Computed values

DFT (r2SCAN) gives Cl diffusion along the Σ7 (111) twist grain boundary in fcc Cu (remark: this method missed its lab check) a migration barrier of the pair of substitutional Cl and a vacancy on Cu sites (along [3-2-1]) of 1.29 eV, a migration barrier of the pair of substitutional Cl and a vacancy on Cu sites (along [14-5]) of 1.29 eV, a migration barrier of the Cl interstitial or interstitialcy (along [3-2-1]) of 0.61 eV and a migration barrier of the Cl interstitial or interstitialcy (along [14-5]) of 0.61 eV. RPBE predicts that Cl diffusion along the coincidence interface of Cu(111) with Al-terminated α-Al2O3(0001) (13:4 supercell match, relative rotation 13.9°, with the strain (-4.2% and -4.2%) applied to Al2O3) (remark: the same calculation in r2SCAN missed its lab check; an idealized interface; the cell's two interfaces act on each other across the thin layer) has a migration barrier of the pair of substitutional Cl and a vacancy on Cu sites (along [-101]) of 1.63 eV and a migration barrier of the pair of substitutional Cl and a vacancy on Cu sites (along [1-21]) of 1.63 eV.